Computed values

Task: estimate the r2SCAN result for VCo<sub>2</sub>Si [Fm-3m].
Answer: atomic volume 11.2 Å3/atom